Simulation summary

1. double perovskite barium dysprosium niobate: r²SCAN (remark: 4f levels left out) calculated least direct gap 3.53 eV
2. CdMoTeO6 [P-421m]: r2SCAN+rVV10 calculated least direct gap 3.54 eV, calculated band gap with spin-orbit coupling 3.43 eV; vs experiment: band gap 3.59 eV (tetragonal)
3. scheelite-type AgTcO4 [I41/a]: r²SCAN calculated least direct gap 1.89 eV
4. Y2SiO4S [Pbcm]: r²SCAN calculated least direct gap 3.06 eV